Simulation summary

compound, space group, functional, calculated E_g^dir [eV]
ordered Sn0.5Si0.5O2, "P21212, No. 18", WC, 2.334